Simulation summary

tetragonal NbNi₂Al (space group P4/mmm, No. 123), Au-on-Ni substitution (AuNi), 5% Au by PBEsol -> density of states within about 0.4 eV of the Fermi level 0.694 states/eV per atom
orthorhombic Ta₅GaB₂ (space group Fmmm, No. 69), neutral Ga-on-Ta antisite defect (GaTa) (3-fold site), 32-atom cell by vdW-DF-cx -> density of states within about 0.4 eV of the Fermi level 0.484 states/eV per atom
RuIn2 (space group P4/mmm), Mg substituting for In, 1 in 16 by r2SCAN -> density of states within about 0.4 eV of the Fermi level 0.449 states/eV per atom
tetragonal Sr₃Pt₄Al₄ (space group I4̄2m, No. 121) by r2SCAN+SOC -> density of states within about 0.4 eV of the Fermi level 0.410 states/eV per atom
hexagonal Y₅Sn₃ (space group P6₃/mcm, No. 193) by BEEF-vdW -> density of states within about 0.4 eV of the Fermi level 0.704 states/eV per atom
monoclinic Cu₂HgGeSe₃Te (space group Cm, No. 8), Sb-on-Ge substitution (SbGe), 1 in 4 by HSE12s -> density of states within about 0.4 eV of the Fermi level 0.090 states/eV per atom
trigonal Y₃Rh₂AuIn₃ (space group P31m, No. 157), neutral In-on-Rh antisite defect (InRh), 27-atom cell by r2SCAN -> density of states within about 0.4 eV of the Fermi level 0.557 states/eV per atom
hexagonal ScPdGa (space group P6̄m2, No. 187), neutral Sc-on-Ga antisite defect (ScGa), 36-atom cell by r2SCAN -> density of states within about 0.4 eV of the Fermi level 0.572 states/eV per atom
TaFeCo4 (space group F-43m) by HSE12s (remark: doubtful: the cell isn't fully relaxed) -> density of states within about 0.4 eV of the Fermi level 0.732 states/eV per atom, spin polarisation near the Fermi level -54.48 %, largest spin moment on one atom 3.418 μB
alpha′-Ag₃In, Ni-on-Ag substitution (NiAg), 16.7% Ni by PBEsol -> density of states within about 0.4 eV of the Fermi level 0.394 states/eV per atom
tetragonal Hf₅Bi₄ (space group I4/m, No. 87), neutral vacancy on the Hf sublattice (VHf) (13-fold site), 27-atom cell by r2SCAN -> density of states within about 0.4 eV of the Fermi level 0.817 states/eV per atom
BaSr2Ag6 (space group P6/mmm), neutral Sr vacancy, 27-atom cell by r2SCAN+D4 -> density of states within about 0.4 eV of the Fermi level 0.355 states/eV per atom
tetragonal TiNb (space group I4/mmm, No. 139) by r2SCAN+D3(BJ) -> density of states within about 0.4 eV of the Fermi level 1.555 states/eV per atom
tetragonal LaIrAl₃ (space group I4mm, No. 107), Zr-on-La substitution (ZrLa), 1 in 5 by PBEsol -> density of states within about 0.4 eV of the Fermi level 0.572 states/eV per atom
monoclinic TaNiRh (space group C2, No. 5) by LDA -> density of states within about 0.4 eV of the Fermi level 0.628 states/eV per atom
hexagonal VW₅N₆ (space group P6̄m2, No. 187), C-on-N substitution (C_N) (site 1 of 3), 1 in 24 by PBEsol -> density of states within about 0.4 eV of the Fermi level 0.470 states/eV per atom
orthorhombic RuRhAl₁₂ (space group Amm2, No. 38) by HSE06 -> density of states within about 0.4 eV of the Fermi level 0.250 states/eV per atom
orthorhombic Ti₅VAg₈ (space group Cmmm, No. 65) by PBEsol (remark: not the ground state) -> density of states within about 0.4 eV of the Fermi level 0.720 states/eV per atom, spin polarisation near the Fermi level 15.07 %, largest spin moment on one atom 1.951 μB
hexagonal BaRh₃Ge₂ (space group P6/mmm, No. 191) by r2SCAN+SOC -> density of states within about 0.4 eV of the Fermi level 0.345 states/eV per atom
monoclinic CaPdIn₄ (space group P2₁/m, No. 11), neutral vacancy on the In sublattice (VIn) (next to 6 In), 24-atom cell by LDA -> density of states within about 0.4 eV of the Fermi level 0.425 states/eV per atom
YSi2 (space group P6/mmm), Mg substituting for Si, 1 in 16 by r2SCAN -> density of states within about 0.4 eV of the Fermi level 0.450 states/eV per atom
orthorhombic Ca₂Co₂CuO₅ (space group Amm2, No. 38) by r2SCAN -> density of states within about 0.4 eV of the Fermi level 0.310 states/eV per atom, spin polarisation near the Fermi level -54.93 %, largest spin moment on one atom 2.332 μB
rhombohedral YSc₂Pd₄In (space group R3̄m, No. 166), neutral Sc-on-Y antisite defect (ScY), 32-atom cell by r2SCAN+rVV10 -> density of states within about 0.4 eV of the Fermi level 0.563 states/eV per atom
tetragonal NpOSe (space group P4/nmm, No. 129) by LDA+U (remark: doubtful) -> density of states within about 0.4 eV of the Fermi level 0.831 states/eV per atom, spin polarisation near the Fermi level 65.90 %